Within LDA, ordered Hf1.5Zr0.5N [Immm] (remark: doubtful: it includes the strain energy of another functional's geometry) is found to have a ΔE relative to the Amm2 configuration of 0.334 meV per atom.

Within revTPSS, Ta2NbCN2 [Ima2] (remark: doubtful: it includes the strain energy of another functional's geometry) is found to have a ΔE relative to the Amm2 configuration of -6.601 meV per atom.

ordered Ba0.5Sr0.5ZrO3 [P4/mmm] was studied in HSE03 (remark: doubtful: it includes the strain energy of another functional's geometry), where its ΔE relative to the Amm2 configuration equals 2.259 meV per atom.

Within PET-OMat-S (machine-learned potential), BAl3As4 [Amm2] (Pm-ordered) is found to have a ΔE relative to the Amm2 configuration of 0.000 meV per atom.

Within LDA, TaNb2W3 [P1] (remark: doubtful: it includes the strain energy of another functional's geometry) is found to have a ΔE relative to the Amm2 configuration of -3.127 meV per atom.

ordered Mg0.25Cd0.5Zn0.25Se [Imm2] was studied in revPBE (remark: doubtful: it includes the strain energy of another functional's geometry), where its ΔE relative to the Amm2 configuration equals 4.911 meV per atom.

ordered Ba0.5Sr0.5TiO3 [Fm-3m] was studied in r2SCANh (remark: doubtful: it includes the strain energy of another functional's geometry), where its ΔE relative to the Amm2 configuration equals 12.33 meV per atom.

KLaTi2O6 [Fm-3m] was studied in optB88-vdW, where its ΔE relative to the Amm2 configuration equals 51.16 meV per atom.